| Formula | Symmetry | System | Functional | Typical dNN(F–F) [Å] | Typical dNN(F→Ta) [Å] | Typical dNN(Ta–Ta) [Å] |
|---|---|---|---|---|---|---|
| Ta | Im-3m | F atoms dispersed at random in the lattice interstices, 6.0 per 100 lattice sites | PBEsol | 3.77 | 2.07 | 2.75 |